Simulation summary

Calculations on orthorhombic CuLaCa2Se4 [Cmcm] with r2SCAN+rVV10 yield an average QTAIM atomic volume of Ca of 13.3 Å³, an average QTAIM atomic volume of La of 22.5 Å³, an average QTAIM atomic volume of Cu of 14.6 Å³ and an average QTAIM atomic volume of Se of 33.1 Å³. With r2SCAN meta-GGA, we obtain for cubic ZnAuTiMg [F-43m] an average QTAIM atomic volume of Mg of 5.5 Å³, an average QTAIM atomic volume of Ti of 11.4 Å³, an average QTAIM atomic volume of Au of 29.3 Å³ and an average QTAIM atomic volume of Zn of 19.7 Å³. With r2SCAN meta-GGA, we obtain for rhombohedral ErAl3B4O12 [R32] an average QTAIM atomic volume of Er of 12.7 Å³, an average QTAIM atomic volume of Al of 3.2 Å³, an average QTAIM atomic volume of B of 1.4 Å³ and an average QTAIM atomic volume of O of 12.6 Å³. With r2SCAN meta-GGA, we obtain for orthorhombic Nb2N3 [Pnma] an average QTAIM atomic volume of Nb of 9.7 Å³ and an average QTAIM atomic volume of N of 10.2 Å³. With r2SCAN meta-GGA, we obtain for Ti2O [Cmcm] an average QTAIM atomic volume of Ti of 12.8 Å³ and an average QTAIM atomic volume of O of 10.3 Å³. With r2SCAN meta-GGA, we obtain for tetragonal Al4Ag2LaSi [P4/nmm] an average QTAIM atomic volume of La of 22.6 Å³, an average QTAIM atomic volume of Ag of 30.1 Å³, an average QTAIM atomic volume of Al of 11.0 Å³ and an average QTAIM atomic volume of Si of 28.7 Å³. With r2SCAN meta-GGA, we obtain for orthorhombic Au3Nb13 [Pmmm] an average QTAIM atomic volume of Nb of 16.7 Å³ and an average QTAIM atomic volume of Au of 23.1 Å³. Calculations on triclinic ZnLi10P4S16 [P1] with r2SCAN meta-GGA yield an average QTAIM atomic volume of Li of 3.8 Å³, an average QTAIM atomic volume of Zn of 13.6 Å³, an average QTAIM atomic volume of P of 10.3 Å³ and an average QTAIM atomic volume of S of 32.8 Å³. With r2SCAN+rVV10, we obtain for rhombohedral AuSr4Sb2 [R-3m] an average QTAIM atomic volume of Sr of 22.1 Å³, an average QTAIM atomic volume of Au of 36.3 Å³ and an average QTAIM atomic volume of Sb of 57.2 Å³. Calculations on rhombohedral Cu7Mg2Y3 [R-3m] with r2SCAN meta-GGA yield an average QTAIM atomic volume of Y of 16.7 Å³, an average QTAIM atomic volume of Mg of 6.3 Å³ and an average QTAIM atomic volume of Cu of 20.3 Å³. With r2SCAN meta-GGA, we obtain for monoclinic HfCr2S4 [C2/m] an average QTAIM atomic volume of Cr of 10.4 Å³, an average QTAIM atomic volume of Hf of 12.9 Å³ and an average QTAIM atomic volume of S of 23.8 Å³. Calculations on monoclinic Ni2CoSc8 [C2/m] with r2SCAN meta-GGA yield an average QTAIM atomic volume of Sc of 13.9 Å³, an average QTAIM atomic volume of Co of 36.9 Å³ and an average QTAIM atomic volume of Ni of 32.6 Å³.